When oxygen-site sulfur in beta-gallium sesquioxide (three-coordinated O site next to two octahedral Ga, defect charge +2, S relaxed away from the ideal site) is calculated with r2SCAN, the distance from S to Ga (the 3rd nearest Ga among the neighbors of S and of its starting site) is 2.69 Å and the stretching force constant between S and Ga (the 3rd nearest Ga among the neighbors of S and of its starting site) is 1.5 eV/Å².